DFT results

Calculations on the dissociation of adsorbed CCHCCHO into adsorbed CCHCCO and H on Ru(10-11) with harmonic transition-state theory on RPBE//rev-vdW-DF2 yield a log₁₀ of the forward rate constant k_f (s⁻¹) at 200 °C of 8.3, a log₁₀ of the forward rate constant k_f (s⁻¹) at 300 °C of 9.1, a log₁₀ of the forward rate constant k_f (s⁻¹) at 400 °C of 9.7 and a log10 k_b (s⁻¹ per site, unit coverages) at 300 °C of 6.3.

Calculations on SiClOC(CH3)(CHC(CH3)(O))* → acac* + SiCl* on the Si-terminated (011) surface of MnP-type RhSi (b < a < c) (acac: acetylacetonate) with harmonic transition-state theory on rev-vdW-DF2 (remark: this method missed its lab check on barriers) yield a log₁₀ of the forward rate constant k_f (s⁻¹) at 200 °C of 0.5, a log₁₀ of the forward rate constant k_f (s⁻¹) at 300 °C of 3.0, a log₁₀ of the forward rate constant k_f (s⁻¹) at 400 °C of 4.8 and a log10 k_b (s⁻¹ per site, unit coverages) at 300 °C of 10.8.

Calculations on the reaction CH3CH* → CH2CH* + H* on Si-terminated IrSi(011) (axes b < a < c) with harmonic transition-state theory on r2SCAN+rVV10//rev-vdW-DF2 (remark: the same calculation in rev-vdW-DF2 missed its lab check on barriers) yield a log₁₀ of the forward rate constant k_f (s⁻¹) at 200 °C of 2.1, a log₁₀ of the forward rate constant k_f (s⁻¹) at 300 °C of 4.0, a log₁₀ of the forward rate constant k_f (s⁻¹) at 400 °C of 5.4 and a log10 k_b (s⁻¹ per site, unit coverages) at 300 °C of 3.1.

With harmonic transition-state theory on r2SCAN+rVV10//rev-vdW-DF2, we obtain for the reaction H2* + Br* → HBr* + H* on N/Ti-terminated TiN(100) (remark: the same calculation in rev-vdW-DF2 missed its lab check on barriers; freeing the products takes more than this barrier; a reactant or product has no intact minimum) a log10 of the site-normalized forward rate constant in s⁻¹ at unit coverages, 200 °C of -8.2, a log10 of the site-normalized forward rate constant in s⁻¹ at unit coverages, 300 °C of -4.6 and a log10 of the site-normalized forward rate constant in s⁻¹ at unit coverages, 400 °C of -2.1.

Calculations on the elementary step SiHF* → SiH* + F* on the Si-terminated (011) surface of PtSi (axes b < a < c) with harmonic transition-state theory on optB88-vdW//rev-vdW-DF2 (remark: the same calculation in rev-vdW-DF2 missed its lab check on barriers) yield a log₁₀ of the forward rate constant k_f (s⁻¹) at 200 °C of 5.7, a log₁₀ of the forward rate constant k_f (s⁻¹) at 300 °C of 6.9, a log₁₀ of the forward rate constant k_f (s⁻¹) at 400 °C of 7.7 and a log10 k_b (s⁻¹ per site, unit coverages) at 300 °C of 4.0.

Calculations on the reaction Mo((CH3)3CNH2)N* → MoN* + (CH3)3CNH2* on Mo/N-terminated β-Mo2N(001) with harmonic transition-state theory on rev-vdW-DF2 (remark: this method missed its lab check on barriers; the saddle has no imaginary mode on a rigid slab; an earlier saddle may be higher; the saddle is mainly another motion than the bond's breaking) yield a log₁₀ of the forward rate constant k_f (s⁻¹) at 200 °C of 7.2, a log₁₀ of the forward rate constant k_f (s⁻¹) at 300 °C of 8.1, a log₁₀ of the forward rate constant k_f (s⁻¹) at 400 °C of 8.6 and a log10 k_b (s⁻¹ per site, unit coverages) at 300 °C of 10.3.

With harmonic transition-state theory on optB88-vdW//rev-vdW-DF2, we obtain for the dissociation of adsorbed CNH2 into adsorbed CNH and H on Mo(111) (remark: the same calculation in rev-vdW-DF2 missed its lab check on barriers) a log₁₀ of the forward rate constant k_f (s⁻¹) at 200 °C of 5.7, a log₁₀ of the forward rate constant k_f (s⁻¹) at 300 °C of 7.1, a log₁₀ of the forward rate constant k_f (s⁻¹) at 400 °C of 8.1 and a log10 k_b (s⁻¹ per site, unit coverages) at 300 °C of 1.4.

Calculations on the reaction NiCl* → Ni* + Cl* on Al/Ni-terminated NiAl(110) precovered with 6.4 CH per nm² (0.94 nm² cell) with harmonic transition-state theory on rev-vdW-DF2 (remark: this method missed its lab check on clean surfaces' barriers; the surface itself rearranges; the layer rearranges into a lower form than its reference; the layer has a lower arrangement that the search missed; counts from the reactant's rearranged layer) yield a log₁₀ of the forward rate constant k_f (s⁻¹) at 200 °C of 9.3, a log₁₀ of the forward rate constant k_f (s⁻¹) at 300 °C of 9.9 and a log₁₀ of the forward rate constant k_f (s⁻¹) at 400 °C of 10.3.

Calculations on the reaction cyclo[CH2CH2CHCHCH2CHCHCH]* → cyclo[CH2CHCHCH2CHCHCHCH]* + H* on Cu(111) with harmonic transition-state theory on RPBE//rev-vdW-DF2 yield a log₁₀ of the forward rate constant k_f (s⁻¹) at 200 °C of -0.3, a log₁₀ of the forward rate constant k_f (s⁻¹) at 300 °C of 2.0, a log₁₀ of the forward rate constant k_f (s⁻¹) at 400 °C of 3.6 and a log10 k_b (s⁻¹ per site, unit coverages) at 300 °C of 8.9.

With harmonic transition-state theory on RPBE//rev-vdW-DF2, we obtain for Al–ligand bond cleavage on Al-terminated Al3Ti(110) (Al(CH3CH(CH2)CH3)Br* → AlBr* + CH3CH(CH2)CH3*) a log₁₀ of the forward rate constant k_f (s⁻¹) at 200 °C of 7.1, a log₁₀ of the forward rate constant k_f (s⁻¹) at 300 °C of 8.0, a log₁₀ of the forward rate constant k_f (s⁻¹) at 400 °C of 8.7 and a log10 k_b (s⁻¹ per site, unit coverages) at 300 °C of 11.1.

Calculations on the AlCl2 + CuCl → AlCl3 + Cu reaction with all species adsorbed on Al-terminated θ-CuAl2(001) with harmonic transition-state theory on RPBE//rev-vdW-DF2 yield a log10 of the site-normalized forward rate constant in s⁻¹ at unit coverages, 200 °C of 7.8, a log10 of the site-normalized forward rate constant in s⁻¹ at unit coverages, 300 °C of 8.7 and a log10 of the site-normalized forward rate constant in s⁻¹ at unit coverages, 400 °C of 9.3.

Calculations on the reaction SiOH* → OH* + Si* on Ru/Si-terminated CsCl-type RuSi(110) with harmonic transition-state theory on optB88-vdW//rev-vdW-DF2 (remark: the same calculation in rev-vdW-DF2 missed its lab check on barriers; no saddle was found on the path) yield a log₁₀ of the forward rate constant k_f (s⁻¹) at 200 °C of 0.2, a log₁₀ of the forward rate constant k_f (s⁻¹) at 300 °C of 2.5, a log₁₀ of the forward rate constant k_f (s⁻¹) at 400 °C of 4.1 and a log10 k_b (s⁻¹ per site, unit coverages) at 300 °C of 10.3.

Calculations on the fragmentation of surface-bound Al(Me-amd)Cl into AlCl and Me-amd adsorbates on the aluminum/cobalt-terminated (110) face of CoAl (Me-amd: N,N'-dimethylacetamidinate) with harmonic transition-state theory on r2SCAN+rVV10//rev-vdW-DF2 (remark: the same calculation in rev-vdW-DF2 missed its lab check on barriers; the slab's lower magnetic state isn't used) yield a log₁₀ of the forward rate constant k_f (s⁻¹) at 200 °C of 8.5, a log₁₀ of the forward rate constant k_f (s⁻¹) at 300 °C of 8.8, a log₁₀ of the forward rate constant k_f (s⁻¹) at 400 °C of 9.0 and a log10 k_b (s⁻¹ per site, unit coverages) at 300 °C of 9.1.

Calculations on the reaction HF* + O* → OH* + F* on Rh(111) with harmonic transition-state theory on rev-vdW-DF2 (remark: this method missed its lab check on barriers; a lower minimum lies just before the saddle) yield a log10 of the site-normalized forward rate constant in s⁻¹ at unit coverages, 200 °C of 10.5, a log10 of the site-normalized forward rate constant in s⁻¹ at unit coverages, 300 °C of 10.8 and a log10 of the site-normalized forward rate constant in s⁻¹ at unit coverages, 400 °C of 10.9.

Calculations on the surface step Ir(CH3C(O)CC(CH3)O)(C2H4)2* → Ir(C2H4)2* + CH3C(O)CC(CH3)O* on the Ir(211) surface with harmonic transition-state theory on RPBE//rev-vdW-DF2 yield a log₁₀ of the forward rate constant k_f (s⁻¹) at 200 °C of 11.8, a log₁₀ of the forward rate constant k_f (s⁻¹) at 300 °C of 12.1, a log₁₀ of the forward rate constant k_f (s⁻¹) at 400 °C of 12.3 and a log10 k_b (s⁻¹ per site, unit coverages) at 300 °C of -2.8.

Calculations on the reaction Hf(cyclo[CCHCHCHCH])* → Hf* + cyclo[CCHCHCHCH]* on Hf/N-terminated HfN(100) with harmonic transition-state theory on RPBE//rev-vdW-DF2 (remark: the program warned about an electronic state; DFT didn't follow the whole path) yield a log₁₀ of the forward rate constant k_f (s⁻¹) at 200 °C of -12.3, a log₁₀ of the forward rate constant k_f (s⁻¹) at 300 °C of -7.9, a log₁₀ of the forward rate constant k_f (s⁻¹) at 400 °C of -4.8 and a log10 k_b (s⁻¹ per site, unit coverages) at 300 °C of 7.3.